Calculated properties

orthorhombic ScVB₂ in No. 31, (100) slab, 6.1 Å thick film
functional: DFT-PBEsol
surface energy: 2.8 J/m2

C40 NbSi2 in P6222, (0001) surface, 8.8 Å film
functional: DFT (LDA)
remark: doubtful: it includes the strain energy of another functional's geometry
surface energy: 2.6 J/m2

trigonal MnFe₂ in No. 164, (0001) slab, 7.3 Å thick film
functional: MEAM (force field)
surface energy: 2.1 J/m2

tetragonal KMgBi in No. 129, (100) slab, 9.7 Å thick film
functional: DFT-r2SCAN
surface energy: 0.4 J/m2

half-Heusler ScAuSn in F-43m, (110) surface, 11.5 Å film
functional: MACE-MPA-0+D3(BJ) (machine-learned potential)
surface energy: 1.5 J/m2

monoclinic ordered ZnS₀.₇₅Se₀.₂₅ in No. 8, (010) slab, 5.9 Å thick film
functional: DFT (LDA)
remark: doubtful: it includes the strain energy of another functional's geometry
surface energy: 0.7 J/m2

orthorhombic Hf₂Al₃ in No. 43, (100) slab, 9.5 Å thick film
functional: r²SCAN+rVV10
remark: doubtful: it includes the strain energy of another functional's geometry
surface energy: 2.1 J/m2

monoclinic W₂MoSi₆ in No. 12, (100) slab, 7.8 Å thick film
functional: WC
remark: doubtful: it includes the strain energy of another functional's geometry
surface energy: 2.7 J/m2

monoclinic ordered MgSe₀.₇₅Te₀.₂₅ in No. 8, (010) slab, 8.6 Å thick film
functional: DFT-PBEsol
surface energy: 0.4 J/m2

cubic Ti₂C in No. 227, (001) slab, 6.5 Å thick film
functional: DFT-PBEsol
remark: doubtful: it includes the strain energy of another functional's geometry
surface energy: 2.1 J/m2

alpha-Zr in P63/mmc, (0001) surface, 10.2 Å film
functional: optB88-vdW
remark: doubtful: it includes the strain energy of another functional's geometry
surface energy: 1.9 J/m2
lab value: Zr (α (hcp), P63/mmc): mean surface energy 1.9 J/m²

orthorhombic ordered W₀.₅Mo₀.₅Si₂ in No. 65, (010) slab, 11.8 Å thick film
functional: SevenNet-0 (machine-learned potential)
surface energy: 1.2 J/m2